[LAK on r²SCAN geometries] low-density a-InGaZnO4 (ρ = 5.24 g/cm³), O atom (bonded to 1 In and 2 Zn; 3.70 Å from the defect) at an O vacancy (charge 0; the missing O was bonded to 1 In and 3 Zn; nearest metals Zn at 1.8 Å, In at 1.9 Å, Zn at 2.3 Å and Zn at 2.7 Å) (remark: such values missed their lab check; a learned potential made the glass; the sign means little, as η is near 1): ¹⁷O quadrupole coupling C_Q (eQV_zz/h) = 4.04 MHz